wurtzite aluminum nitride, Be_Al defect, in the q = -1 charge state | HSE | on-site force constant of Be along the softest direction: 9.7 eV/Å² | on-site force constant of Be along the intermediate principal axis: 9.7 eV/Å² | on-site spring constant k_max of beryllium in the direction of greatest stiffness: 9.9 eV/Å²
reaction Me-amd* + O* → CH3NC(CH3)NCH2* + OH* on Ru(10-11), Me-amd: N,N'-dimethylacetamidinate | RPBE//rev-vdW-DF2 (remark: not checked against measurements) | ΔE of reaction with adsorbates at infinite separation: 0.22 eV
reaction Sc(Me-amd)Cp2* → Sc(cyclo[CCHCHCHCH])(Me-amd)(Cp)* + H* on Al/Sc-terminated Al3Sc(111), Me-amd: N,N'-dimethylacetamidinate | harmonic transition-state theory on optB88-vdW//rev-vdW-DF2 (remark: the same calculation in rev-vdW-DF2 missed its lab check on barriers; a lower path, on which other bonds change too, may exist) | decadic logarithm of the forward rate coefficient in s⁻¹ at 200 °C: 4.4 | decadic logarithm of the forward rate coefficient in s⁻¹ at 300 °C: 6.0 | decadic logarithm of the forward rate coefficient in s⁻¹ at 400 °C: 7.2 | log10 kb (s⁻¹ per site, unit coverages) at 300 °C: -3.7 | log10 of the reactive uptake coefficient per gas-surface collision at T = 300 °C: -2.3
amorphous InGaZnO₄ with a low mass density of 5.24 g cm⁻³, O atom (bonded to 1 In and 2 Ga; 3.00 Å from the defect) at an O vacancy (charge 0; the missing O was bonded to 2 Ga and 1 Zn; nearest metals Ga at 1.6 Å, Ga at 1.7 Å, Zn at 2.6 Å, Ga at 3.3 Å and Zn at 3.5 Å) | HSE06 on r2SCAN geometries (remark: such values missed their lab check; a learned potential made the glass) | NQCC C_Q for ¹⁷O: 5.83 MHz
electron-induced ion-pair dissociation of gaseous InF₃(CO) into CO⁺ and InF₃⁻ | B2GP-PLYP-D3(BJ)//ωB97X-D3(BJ) (remark: not checked against measurements) | reaction threshold energy from thermochemistry at 0 K: 12.05 eV
otherwise H-terminated Si(001)-(2×1) with one C atom as the dimer partner of the first atom, reaction Cl* + H* → HCl(g) (recombinative desorption) at neighbouring atoms of two dimers in one row (Si-Cl and Si-H), lateral cell area of 2.36 nm² | transition-state theory on HSE06-D3(BJ)//r2SCAN+rVV10 with a CCSD(T) cluster correction (remark: r2SCAN+rVV10 missed its lab check on barriers; a state with two lone dangling bonds may have a lower, spin-polarized form; the saddle may be that of another motion) | decadic logarithm of the kinetic constant for passing over the barrier, k in s⁻¹, at 400 °C: -9.7 | decadic logarithm of the kinetic constant for passing over the barrier, k in s⁻¹, at 600 °C: -4.0 | decadic logarithm of the kinetic constant for passing over the barrier, k in s⁻¹, at 800 °C: -0.5 | decadic logarithm of the kinetic constant for passing over the barrier, k in s⁻¹, at 1000 °C: 2.0
perovskite CaNiH₃, r²SCAN geometry | r2SCAN + Boltzmann transport with a constant relaxation time (remark: this method missed its lab check on Hall coefficients for a constant mean free path) | low-field Hall coefficient R0 at T = 295 K: 1.61 ×10⁻¹⁰ m³/C
α-cristobalite SiO₂(101) with single silanols (one OH per surface Si) at 4.9 per nm², reaction O-Hf(C5H5)(NMe2)2* + H2O2 → O-Hf(C5H5)(NMe2)(OOH)* + HNMe2 (co-reactant's ligand exchange; following O-H* + HfCp(NMe2)3 → O-Hf(C5H5)(NMe2)2* + HNMe2; the grafted Hf is bonded to one O of the surface), lateral cell area of 1.63 nm² | transition-state theory on ωB97M-V//r2SCAN+rVV10 (remark: r2SCAN+rVV10 missed its lab check on barriers; a barrierless path may exist) | log10 of the rate constant in s⁻¹ from the adsorbed state at 400 °C: 10.2
HfF4 adsorbed on W(110), with half a layer of O in threefold hollows (2×1), coverage 0.88 per nm², intact | r2SCAN+rVV10 | adsorption-induced deformation energy of the surface: 0.34 eV | distortion energy of the adsorbate, E_dist,ads: 0.92 eV | interaction energy between the distorted adsorbate and distorted surface: -2.94 eV | ΔEc,nl on adsorption (nonlocal dispersion term): -0.42 eV | ΔE_ZPE on adsorption: 0.02 eV | harmonic wavenumber of the highest-frequency adsorbate mode: 676 cm⁻¹
a-In-Zn-O (cation ratio In:Zn = 1:5), Zn atom (bonded to 4 O at 1.92 to 2.06 Å) (the lower in coupling of 2 such), quenched structure 1, no defects | HSE06 on r2SCAN geometries (remark: such values missed their lab check; a learned potential made the glass) | C_Q(⁶⁷Zn): -21.0 MHz
(3-dimethylaminopropyl)dimethylindium adsorbed on bare Cu(111), coverage 1.14 per nm², intact | r2SCAN+rVV10 (remark: this method missed its lab check; partly dissociated, with a bond stretched by over 18%; at best metastable, as a reacted form is lower in r2SCAN+rVV10) | adsorption energy E_ads (negative = exothermic): -1.39 eV
a-SiN:H with 20 at.% H (Si₄₄N₆₂H₂₆ model), reaction Si-N + NH3 → Si-NH2 + H-N of one molecule with one Si-N bond, at one Si–N bond (1.78 Å) chosen for its low-lying transition state, where the attacked Si has 1 H and 3 N neighbors and the leaving N has 3 Si, at 107° and 120° to the bond | PBE0-D3(BJ) on r2SCAN+rVV10 geometries (remark: the glass is a bond-switching model) | theoretical gamma-point energy gap of the simulation cell before exposure to the molecule: 6.19 eV | theoretical zone-center band gap of the supercell with the intact molecule next to the reaction site: 5.88 eV | theoretical Γ-point band gap of the cell at the transition state: 5.89 eV | theoretical band gap Eg of the simulation cell (Γ point, product): 6.12 eV
gaseous HfCp(OH), name: (cyclopentadienyl)(hydroxo)hafnium | B2GP-PLYP-D3(BJ)//ωB97X-D3(BJ) (remark: not checked against measurements) | IE_v: 6.22 eV | adiabatic ionization potential: 5.99 eV
slab model of the antipolar orthorhombic Pbca ZrO₂ (211) surface (free-standing, 5 cation layers), Miller indices referred to a 10.1 × 5.3 × 5.1 Å cell, clean surface | r2SCAN+rVV10 (remark: not checked against measurements) | average bond length of 2-fold coordinated surface O: 2.00 Å | mean net Bader charge of surface O coordinated to 2 metal atoms: -1.26 e | average bond length of 3-fold coordinated surface O: 2.17 Å | mean net Bader charge of surface O coordinated to 3 metal atoms: -1.34 e | average bond length of 4-fold coordinated surface O: 2.19 Å | mean net Bader charge of surface O coordinated to 4 metal atoms: -1.35 e
first intermediate in the aqueous cleavage of the Si-O bond of Si(OH)3-OSi(OH)3 (a cluster model of SiO2) by water (helped by NH4⁺), 3 further explicit waters, etchant at 1 mol/L, associative path; at this point: adduct | ωB97M-V/SMD//B3LYP-D4 | Wiberg bond index (WBI) for the Si-O bond to the departing group: 0.68 | IAO-derived charge of the silicon center: 1.89 e | net atomic charge of the leaving O from IAO population analysis: -1.02 e
dissociative electron ionisation of an isolated BHI molecule into BH⁺, atomic iodine and 2 outgoing electrons | CCSD(T)//ωB97X-D3(BJ) (remark: not checked against measurements) | reaction threshold energy from thermochemistry at 0 K: 12.44 eV
monoclinic HfO2 (P21/c), Te on O's site, on the O site with 3 Hf neighbours at a mean 2.08 Å, net spin 1 μB at charge +3 and 0 μB at charge +2, in a metastable form at charge +3 | HSE (remark: it has rearranged away from the named sites; one charge is never the lowest (negative U); the host also self-traps holes; such barriers missed their lab check, and real ones can be far lower) | classical hole capture barrier at charge +2 from the configuration coordinate diagram: 0.25 eV | Marcus barrier for valence-band hole capture by the +2 charge state: 0.19 eV
a-Al₂O₃ with a surface OH coverage of 7.2 per nm², reaction O-[C3H9Si]* + MoCl5 → O-MoCl4* + [C3H9Si]Cl at a full inhibitor layer of (dimethylamino)trimethylsilane (bound by SiMe3(NMe2) + H* → SiC3H9* + C2H7N; 2.7 per nm²), less one molecule per cell,, slab cell with a surface area of 1.11 nm² | r2SCAN+rVV10 (remark: one patch of a glass that a learned potential made; the slab has a lower form) | interatomic distance between the reacting silicon and chlorine atoms at the transition state: 2.59 Å | interatomic distance between the reacting molybdenum and oxygen atoms at the transition state: 1.89 Å | interatomic distance between the reacting silicon and oxygen atoms at the transition state: 2.10 Å | interatomic distance between the reacting molybdenum and chlorine atoms at the transition state: 2.45 Å
gaseous CoCl2⁻, triplet, anion of: cobalt dichloride | ωB97X-D3(BJ) | harmonic normal-mode frequency no. 1 of 4 counted from the lowest: 101 cm⁻¹ | harmonic normal-mode frequency no. 2 of 4 counted from the lowest: 103 cm⁻¹ | harmonic normal-mode frequency no. 3 of 4 counted from the lowest: 283 cm⁻¹ | harmonic normal-mode frequency no. 4 of 4 counted from the lowest: 395 cm⁻¹
pair of neutral Y and W atoms in vacuum, lowest-energy state found, zero impact parameter, as a function of c.m. collision energy | scalar-relativistic r2SCAN (remark: not checked against measurements; lacks spin-orbit coupling, which matters here) | distance of closest approach at 1 eV: 1.856 Å | distance of closest approach at 3 eV: 1.770 Å | distance of closest approach at 10 eV: 1.615 Å | distance of closest approach at 30 eV: 1.418 Å | distance of closest approach at 100 eV: 1.169 Å
gas-phase reaction Si(CH3)3(OCH3) + cyclo[NHSiH2NHSiH2] → Si(CH3)3(cyclo[NSiH2NHSiH2]) + CH3OH, second reactant: a molecular model of a silazane ring of two Si; surface modeled: silicon nitride | ωB97M-V//ωB97X-D3(BJ) (remark: not checked against measurements; a structure keeps a stray imaginary mode) | enthalpy of reaction at 298 K: 23.1 kJ mol⁻¹ | reaction Gibbs free energy (T = 100 °C, p = 1 bar): 20.9 kJ mol⁻¹ | reaction Gibbs free energy (T = 200 °C, p = 1 bar): 20.7 kJ mol⁻¹ | reaction Gibbs free energy (T = 300 °C, p = 1 bar): 20.6 kJ mol⁻¹ | reaction Gibbs free energy (T = 400 °C, p = 1 bar): 20.7 kJ mol⁻¹
water-induced Si-C bond scission in the Si(OH)₃-CH₂SiH₃ cluster model of SiC or SiCO in aqueous solution, microsolvated by 2 additional waters, in pure water, direct adduct-free channel | ωB97M-V/C-PCM//B3LYP-D4 (remark: this method missed its lab check; the change with temperature is unreliable) | log10 of the Eyring rate constant per bond (s⁻¹) in pure water at 80 °C: -17.8 | log10 of the Eyring rate constant per bond (s⁻¹) in pure water at 160 °C: -13.9
fully H-covered Si(111) surface (one terminal H per first-layer Si), band of the symmetric Hf-Cl stretch of Cl bonded to Hf (one mode per cell) at the reacting site after the step Si-H* + HfCl4 → Si-HfCl3* + HCl, A_cell = 1.2 nm² | GGA-PBEsol (remark: not checked against measurements; the product may have lower forms; rough, from few k-points) | infrared intensity per cell, sum of the two in-plane polarizations: 0.0 km/mol
reaction CCC* → C2* + C* on Si-terminated ZrSi2(021) (axes c < a < b) | harmonic transition-state theory on r2SCAN+rVV10//rev-vdW-DF2 (remark: the same calculation in rev-vdW-DF2 missed its lab check on barriers; the surface itself rearranges) | decadic logarithm of the forward rate coefficient in s⁻¹ at 200 °C: -2.3 | decadic logarithm of the forward rate coefficient in s⁻¹ at 300 °C: 0.4 | decadic logarithm of the forward rate coefficient in s⁻¹ at 400 °C: 2.3 | log10 kb (s⁻¹ per site, unit coverages) at 300 °C: -1.9
a-In-Zn-O (cation ratio In:Zn = 1:2), O atom (bonded to 2 In and 2 Zn; 1.49 Å from the defect) at interstitial H (charge +1; as a hydroxyl; nearest metals Zn at 2.4 Å, Zn at 2.6 Å, Zn at 2.6 Å, Zn at 2.6 Å and Zn at 2.7 Å) | HSE06 on r2SCAN geometries (remark: such values missed their lab check; a learned potential made the glass; the structure isn't a minimum in HSE06) | NQCC C_Q for ¹⁷O: 4.49 MHz
SiI₃CH₃ adsorbate on the Si termination of hexagonal MoSi₂(101̄1) | rev-vdW-DF2 | intra-adsorbate C–H bond length: 1.10 Å | intra-adsorbate C–Si bond length: 1.86 Å | longest Si-I bond length in the adsorbate: 2.49 Å
FSG (SiOF) with 7 at.% F (modeled as Si₃₆F₈O₆₈), reaction Si-O + HF → Si-F + H-O of one molecule with one Si-O bond, one 1.62 Å bond taken as typical, in a 150° Si–O–Si linkage with 4 O on the attacked Si and 2 Si on the leaving-group O, reactant state with the molecule nearby | r2SCAN+rVV10 (remark: the glass is a bond-switching model) | net Bader charge of the silicon atom under attack: 3.28 e | leaving O Bader charge: -1.63 e | Bader charge on the F atom of the molecule: -0.80 e | AIM charge on the hydrogen atom being transferred: 0.75 e
a 6-atom Co cluster on Rh(111), unreacted with the surface | r2SCAN+rVV10 (remark: this method missed its lab check; the slab's magnetism may be an artefact) | energy of the heaped or upright form less the flat-lying form: 0.84 eV
heavily arsenic-doped germanium (Fd-3m, 3.12% of sites substituted, 1.4×10²¹ cm⁻³), neutral dopants on a regular lattice, r2SCAN cell of the dopant-free crystal, SOC off, L valley used for the CBM | TASK on r2SCAN geometries (remark: not checked against measurements; the Fermi level is uncertain; the sampled k-points may miss some valleys) | EF relative to the CB edge: 0.533 eV
gas-phase DEA channel HfO(OH)₂ + e⁻ → HfO(OH)⁻ + OH | ωB97M-V//ωB97X-D3(BJ) (remark: not checked against measurements) | reaction threshold energy from thermochemistry at 0 K: 3.63 eV
Si(001)–Si₄O₅N₂ interface, Si atom (bonded to 1 O at 1.64 Å and 3 Si at 2.31 to 2.36 Å; bonded to the added O; 2.1 Å into the Si from the interface) at interstitial O (charge 0; 0.9 Å into the Si from the interface) in a stack | HSE06 ΔSCF (remark: atoms' shifts narrowly missed their lab check; one small model of the interface; the frozen core made Si's shifts 12% too large in test molecules) | XPS binding-energy shift of Si 2p from the same atom's defect-free value: 0.73 eV
bixbyite In2O3 (Ia-3), Pt migration by the interstitial mechanism, path: the lowest for long-range travel, charge +2 | r²SCAN (remark: depends on the cell's size; a rival form or path lies close; not checked against measurements) | activation energy for migration under hydrostatic strain, volume change -1.5%: 1.471 eV | activation energy for migration under hydrostatic strain, volume change +1.5%: 1.233 eV | Em at -2% biaxial (001) in-plane strain, most favourable orientation: 1.872 eV | Em at +2% biaxial (001) in-plane strain, most favourable orientation: 1.355 eV | lowest migration barrier over all orientations with uniaxial stress along [110] giving -1% strain: 1.377 eV | lowest migration barrier over all orientations with uniaxial stress along [110] giving +1% strain: 1.310 eV